- Hf7Cd2O16 [R-3]: r2SCAN (remark: without LO-TO splitting) highest Γ-point phonon frequency 787 cm^-1